DFT results

compound  symmetry  case  functional  closest P-Mo contact [angstrom]  P off-site displacement [angstrom]
Mo  #229  substitutional Cu-P pair (both on Mo sites), 108-site cell, d_pair = 2.64 Å, site-to-site distance 2.73 Å, 3 host neighbors in common  r²SCAN  2.69  0.01